Simulation summary

An O atom (bonded to 1 In and 2 Ga; 2.78 Å from the defect) at interstitial H (charge -1; as a hydroxyl; nearest metals Zn at 2.3 Å, In at 2.6 Å, In at 2.7 Å, In at 2.8 Å and Ga at 2.9 Å) in low-density amorphous InGaZnO4 (4.75 g/cm³) was studied in LAK on r2SCAN geometries (remark: such values missed their lab check; a learned potential made the glass; metals trap two of the electrons, and in HSE06 such forms are almost never as stable as charge +1; includes a lasting rearrangement of the glass), where its ¹⁷O QCC (C_Q) equals 5.17 MHz.